{"formula": "α-CaF₂", "case": "oxygen-on-fluorine substitution (O_F)", "xc": "r2SCAN meta-GGA", "remark": "the host may rearrange around O_F(+1)", "(+/0) level relative to the valence band maximum [eV]": 0.97}
{"formula": "HgMg₃Se₄", "sg": "#215", "case": "aluminum-on-magnesium substitution (Al_Mg)", "xc": "DD-RSH-CAM", "(+/0) level relative to the valence band maximum [eV]": 3.01, "(+/0) level's depth below the conduction band minimum [eV]": 0.03}
{"formula": "Hf2RhIrAs2", "sg": "Pm", "case": "N on As's site, site 1b at 0.12 0.5 0.88, in the growth that favours it most", "xc": "r²SCAN with HSE06 band edges", "defect formation energy with E_F halfway between the VBM and CBM [eV]": 5.90}
{"formula": "Cd₂TeSe", "sg": "#115", "case": "tellurium antisite on the cadmium site (Te_Cd)", "xc": "r²SCAN+rVV10 with HSE06 band edges", "remark": "further charges may be stable", "number of unpaired electrons in the +2 charge state": 0.00, "number of unpaired electrons in the +1 charge state": 1, "number of unpaired electrons in the 0 charge state": 0.00}
{"formula": "Al₃GaN₄", "sg": "#6", "case": "(010) slab, terminated by GaAlN₂ over Al₂N₂, from the bulk band edges", "xc": "r2SCAN meta-GGA", "electron affinity (EA) [eV]": 2.1}
{"formula": "Te₂Se", "sg": "#186", "case": "selenium vacancy defect (Vac_Se), in the growth regime where the defect forms most readily", "xc": "r²SCAN+rVV10 with HSE06 band edges", "remark": "further charges may be stable", "formation energy (charge +2, Fermi level at VBM) [eV]": -0.26, "formation energy (charge +1, Fermi level at VBM) [eV]": 0.36, "formation energy (charge 0, Fermi level at VBM) [eV]": 0.93}
{"formula": "hexagonal Ga₂S₃", "sg": "#169", "case": "zinc-on-gallium substitution (Zn_Ga), crystallographic site 6a located at 0.01, 0.33, 0", "xc": "r²SCAN with HSE06 band edges", "remark": "further charges may be stable", "(0/-) level relative to the valence band maximum [eV]": 0.80, "(0/-) level's depth below the conduction band minimum [eV]": 2.13}
{"formula": "Zn₃Pt₂NiY₃", "sg": "#189", "case": "(112̄1) slab, terminated by Zn over Ni", "xc": "r2SCAN meta-GGA", "work function φ [eV]": 3.8}
{"formula": "tetragonal Cu₂S", "case": "bromine-on-sulfur substitution (Br_S)", "xc": "r²SCAN with HSE06 band edges", "(+/0) level relative to the valence band maximum [eV]": 1.71, "(+/0) level's depth below the conduction band minimum [eV]": 0.02}
{"formula": "GdO2", "sg": "C2/m", "case": "(110) surface, ending in O over Gd", "xc": "r2SCAN meta-GGA", "E_surf [J m-2]": 1.5}
{"formula": "GaV₃C₂", "sg": "#194", "xc": "r2SCAN meta-GGA", "heat of formation [eV/atom]": -0.6}
{"formula": "C17H17NO4Zn", "sg": "C2", "case": "self-trapped hole", "xc": "r²SCAN+rVV10", "polaron stabilization energy [eV]": 0.49, "energy level above the valence band maximum [eV]": 1.55, "lattice distortion energy [eV]": 1.06}
{"formula": "Sr3NF3", "sg": "Pm-3m", "case": "(210) surface, ending in Sr2NF over SrF2, from the bulk band edges", "xc": "r2SCAN meta-GGA", "electron affinity (EA) [eV]": 0.8}
{"formula": "tetragonal CuZr₂", "case": "dilute solid solution of aluminum", "xc": "r2SCAN meta-GGA", "remark": "it replaces Cu; with a chemical potential of -0.38 eV for the replaced atom", "dissolution energy from the elemental solute [eV]": -0.61}
{"formula": "zinc-blende MgSe", "sg": "F-43m", "case": "Sc on Mg's site", "xc": "r²SCAN+rVV10 with HSE06 band edges", "remark": "further charges may be stable", "number of unpaired electrons in the +1 charge state": 0.00, "number of unpaired electrons in the 0 charge state": 1}
{"formula": "Ba₃S₄I₂", "sg": "#15", "case": "hydrogen interstitial defect (Hᵢ), in the growth regime where the defect forms most readily", "xc": "r²SCAN+rVV10 with HSE06 band edges", "defect formation energy with E_F halfway between the VBM and CBM [eV]": 0.95}